Calculated properties

| crystal | symmetry | case | method | remark | result |
|---|---|---|---|---|---|
| amorphous Si₃N₄ with 4.3 NH₂ and 4.3 NH per 100 Å² of surface | - | MoO2Cl2 adsorbed on a full inhibitor layer of phenol (bound by phenol → C6H5O* + H*; 1.7 per nm²), less one molecule per cell,, 1.16 nm² surface unit cell, gas-phase pressure of 10 Pa | transition-state theory on optB88-vdW//r2SCAN+rVV10 | not checked against measurements; one patch of a glass that a learned potential made; the slab has a lower form; with estimated vibrations | log10 of the fractional coverage of physisorbed or chemisorbed intact molecules in equilibrium with the gas at 400 °C, not counting reactions -3.9 |
| substitutional Sn on one Si site 1.9 Å below the Si-terminated TaSi₂(101̄2) surface | - | - | rev-vdW-DF2 | - | vertical position of Sn above the clean surface's outermost atoms -1.80 Å; displacement Δr of Sn from its nominal lattice site 0.10 Å; distance between Sn and the closest Si atom 2.66 Å; distance between Sn and the closest Ta atom 2.68 Å; QTAIM charge of Sn -0.19 e; maximum displacement of the host atoms 0.41 Å |
| single W adatom on Ru(0001), with a quarter layer of O in hcp hollows (2×2) | - | allowing chemical reaction with the surface | r2SCAN+rVV10 | this method missed its lab check; it reacts with the surface, and a lower structure may well be missing; the slab's magnetism may be an artefact | −E_ads, relative to the free atom (positive for stable adsorption) 7.61 eV |
| Rh | Fm-3m | interstitial H at the coherent twin boundary on (111) | r²SCAN | not checked against measurements | segregation energy at the lowest-energy site in the fault (negative = bound) 0.005 eV |
| hexagonal MoSe₂ (2H, P63/mmc) with 12.5% Ta occupancy of the Mo site (2.0×10²¹ Ta atoms/cm³) | - | layered bulk crystal, periodically repeated neutral dopants, lattice parameters fixed at the undoped r2SCAN+rVV10 values | r2SCAN on r2SCAN+rVV10 geometries | the same calculation in HSE06 missed its lab check | rigid-band optical mass change on switching on spin-orbit coupling (undoped host at the same hole concentration) 5 % |
| Ti(HN(CH3)2)(N(CH3)2)(NH) adsorbed on N/Ti-terminated TiN(100) | - | - | rev-vdW-DF2 | - | net Bader charge of the adsorbate 0.12 e; ΔWF on adsorption, 1.07 nm² per adsorbate -0.91 eV; highest harmonic vibrational frequency of the adsorbate 3446 1/cm |
| gas-phase reaction B(GeH3)Cl2 → BCl2 + GeH3 | - | - | a collision-limit estimate on ωB97M-V//PBE0-D3(BJ) | not checked against measurements | log10 of an upper bound on the high-pressure rate constant in s⁻¹ at 200 °C -19.8; log10 of an upper bound on the high-pressure rate constant in s⁻¹ at 300 °C -13.3; log10 of an upper bound on the high-pressure rate constant in s⁻¹ at 400 °C -8.7 |
| a 5-layer stack of MoS2 in AbA BcB CbC BaB AcA stacking | - | sites lettered from the bottom, anions in capitals | rev-vdW-DF2 | not checked against measurements | cell parameter a (kept at the isolated-layer value) 3.163 Å; interlayer binding energy Eb per interface 22.69 meV Å⁻²; electrostatic potential jump from the vacuum below to the vacuum above -188.9 mV; perpendicular 2D polarization P⊥ (positive from bottom to top) -1.673 pC/m |